* NbNS (No. 71): HSE06 atomic volume 14 Å3/atom
* Lu$_{2}$O$_{2}$Te (No. 164), -0.5% biaxial strain in the (10-10) plane: r2SCAN+D4 calculated VBM–CBM gap 0.7 eV
* cubic perovskite strontium nickelate: TM (remark: doubtful) spin polarization near the Fermi level -41.15 %
* Ti$_{3}$Ag (No. 223), -2% biaxial strain in the (001) plane: EAM (force field) lowest optical phonon frequency at Γ (imaginary shown as negative) 65.38 1/cm
* PbPtWO$_{6}$ (No. 149): r2SCAN hole effective mass (harmonic mean over directions) 0.656 mₑ
* RhSn$_{2}$ (No. 225): LDA (VWN) (remark: doubtful) average DOS within approximately ±0.4 eV of the Fermi level 0.433 states/eV per atom
* ordered AlP$_{0.25}$As$_{0.75}$ (No. 38): PBEsol hole effective mass (harmonic mean over directions) 0.255 mₑ, G$_{H}$ 40.91 GPa, VRH-averaged elastic modulus E 104.0 GPa, Poisson's ratio from the Hill-averaged bulk and shear moduli 0.271, empirically estimated Vickers hardness 6.178 GPa
* NaPd$_{3}$B (No. 191): mBEEF average DOS within approximately ±0.2 eV of the Fermi level 0.210 states/eV per atom
* Mg$_{4}$PdSn (No. 97): PBEsol (remark: without LO-TO splitting) top zone-centre optical mode 257 1/cm
* Ta$_{8}$Hg (No. 139): PET-MAD-S 1.6 (machine-learned potential) atomic volume 18 Å3/atom
* Nb$_{3}$MoAl$_{2}$C$_{2}$ (No. 156): r2SCAN atomic volume 14 Å3/atom
* ScZr$_{4}$TiSi$_{4}$ (No. 83): PET-OMat-S (machine-learned potential) G$_{H}$ 76.90 GPa, VRH-averaged elastic modulus E 190.8 GPa, c$_{11}$ 220.6 GPa, c$_{12}$ 58.22 GPa, c$_{13}$ 91.58 GPa, c$_{33}$ 179.1 GPa
* InPtPd$_{2}$ (No. 123): SOGGA11 (remark: without LO-TO splitting) top zone-centre optical mode 182 1/cm
* Ca6Se3O2 (C2/m), +0.5% biaxial strain in the (001) plane: r2SCAN atomic volume 23 Å3/atom
* CaHgF$_{4}$ (No. 129), 2 + 2 superlattice: PBEsol calculated VBM–CBM gap 2.0 eV
* Ca$_{2}$LaTaO$_{6}$ (No. 12): MACE-MPA-0 (machine-learned potential) atomic volume 15 Å3/atom